Q: What does r²SCAN+rVV10 give for Mg replacing Al at the 180° (21-30) DW in wurtzite-phase AlN (inversion domain boundary (IDB*) stepping via migration of its kinks, kink spacing 2½ cells, -2% biaxial strain normal to the polar axis, q = -1, 81 Å² of wall per defect) (remark: not checked against measurements; uncorrected for its images' field, which can attract the wall)?
A: The energy barrier for the domain wall to step through the defect in the easier direction is 1.136 eV, the energy barrier for the domain wall to step through the defect in the harder direction is 1.146 eV, the overall DW propagation barrier across the defect site (easier direction) is 1.428 eV and the highest overall energy barrier for domain-wall motion past the defect in the harder direction is 1.464 eV.

Q: What does DFT-r2SCAN give for W-site Ga in WO₃ in #14 (remark: this charge state isn't settled)?
A: The shortest Ga–O bond length, q = +2 is 1.79 Å, the Ga off-site displacement, q = +2 is 0.78 Å, the shortest Ga–O bond length, q = +1 is 1.81 Å, the Ga off-site displacement, q = +1 is 0.66 Å, the shortest Ga–O bond length, q = 0 is 1.83 Å and the Ga off-site displacement, q = 0 is 0.56 Å.